1. wurtzite GaN [P63mc], Fe on Ga's site next to a vacancy of Ga, charge -2, spin 3, about C1 symmetry, nucleus: Ga with 4 N at 1.93 to 1.95 Å, 3.21 Å from the atom with the most spin: PBEsol on HSE06 geometries (remark: not a gapped ground state in this method) ⁶⁹Ga quadrupole coupling constant -3.87 MHz, Voronoi spin population of the atom 0.013 electrons